DFT results

| Formula | Symmetry | System | Method | Result |
|---|---|---|---|---|
| orthorhombic Na2CuP | Cmcm | +2.4% uniaxial strain along [100], other dimensions held | DFT-PBEsol | conduction-band effective mass 0.25 m₀ |
| tetragonal Sr2CaHf3O9 | P4/mmm | - | DFT-PBEsol | computed direct gap E_g,dir 3.883 eV |